Compound & Case & Functional & Remark & Result \\
\hline
clean (100)-oriented TiN surface & reaction PhCOOH → C7H5O2* + H* (by O-H scission, with the H going to the surface's N; PhCOOH = benzoic acid), cell footprint 1.16 nm² & r²SCAN+rVV10 & a structure isn't fully relaxed & Bader charge of the reacting Ti atom at the transition state 1.87 e; Bader charge of the reacting N atom at the transition state -1.78 e; Bader charge of the reacting O atom at the transition state -1.23 e; Bader charge of the reacting H atom at the transition state 0.55 e \\
Ru(0001) with a 0.25 ML p(2×2) O overlayer in hcp hollow sites & reaction TiCl4 → TiCl3* + Cl* (dissociative adsorption), cell cross-section 1.01 nm² parallel to the surface & r²SCAN+rVV10 & the saddle may be that of another motion & Bader charge of the reacting Ti atom at the transition state 1.90 e; Bader charge of the reacting Cl atom at the transition state -0.48 e \\
anatase TiO2(001) surface hydroxylated with 4.7 singly coordinated (terminal) OH per nm² & reaction OH* + aniline → NHPh* + H2O (surface group's replacement), cell cross-section 1.28 nm² parallel to the surface & r²SCAN+rVV10 & - & Bader charge of the reacting Ti atom at the transition state 2.30 e; Bader charge of the reacting O atom at the transition state -1.23 e; Bader charge of the reacting N atom at the transition state -1.29 e; Bader charge of the reacting H atom at the transition state 0.58 e \\
clean (001) surface of C54-TiSi2 & reaction SiMe2(NMe2)2 → SiMe2(NMe2)* + NMe2* (with further changes of bonds; SiMe2(NMe2)2 = bis(dimethylamino)dimethylsilane), cell footprint 1.57 nm² & r²SCAN+rVV10 & other bonds change too; the slab has a lower form & Bader charge of the reacting Ti atom at the transition state 1.40 e; Bader charge of the reacting Si atom at the transition state 2.45 e; Bader charge of the reacting N atom at the transition state -1.36 e \\
β-Si3N4(0001) with NH2 and NH coverages of 6.0 and 6.0 nm⁻² & etch step (*N)2(*NH)TiF + HF(g) → (*N)2TiF2···*NH2 (HF adding across the Ti-N back bond (to *NH); Ti in place of the reacting Si atom), computational cell spanning 1.50 nm² in the surface plane & r²SCAN+rVV10 & charges from the smooth valence density & Bader charge of the reacting Ti atom at the transition state 2.14 e; Bader charge of the reacting N atom at the transition state -1.73 e; Bader charge of the reacting F atom at the transition state -0.82 e; Bader charge of the reacting H atom at the transition state 0.76 e \\
clean (100)-oriented TiC surface & reaction HfCl4 → HfCl3* + Cl* at a full inhibitor layer of butanethiol (bound by BuSH → C4H9S* + H*; 2.5 per nm²), cell footprint 1.21 nm² & r²SCAN+rVV10 & an unconfirmed saddle & Bader charge of the reacting Ti atom at the transition state 1.73 e; Bader charge of the reacting C atom at the transition state -1.76 e; Bader charge of the reacting Hf atom at the transition state 2.24 e; Bader charge of the reacting Cl atom at the transition state -0.74 e \\
bare Mo(110) surface & reaction TiCl2* → TiCl* + Cl* (further dissociation; following TiCl4 → TiCl3* + Cl* and then TiCl3* → TiCl2* + Cl*; the grafted Ti is bonded to four Mo of the surface), cell cross-section 1.12 nm² parallel to the surface & r²SCAN+rVV10 & - & Bader charge of the reacting Ti atom at the transition state 1.09 e; Bader charge of the reacting Cl atom at the transition state -0.70 e \\